Computed values

r2SCAN+rVV10 with HSE06 band edges predicts that V2O5(001) [P21/m] on top of BeS(111)B [F-43m] has a valence band discontinuity ΔEv (positive if higher in V2O5) of -1.95 eV and a conduction band discontinuity ΔEc (positive if higher in V2O5) of -3.20 eV.

DFT-r2SCAN gives monoclinic Ni2MnTe3 in P21/m (remark: the magnetic order is undecided) a largest local moment of 3.85 μ_B, a magnetization of 0.00 T, a spin polarization ratio at the Fermi energy (absolute value) of 0.00 % and an energy gain of the FM state over the most stable alternative spin configuration of -3 meV per magnetic atom.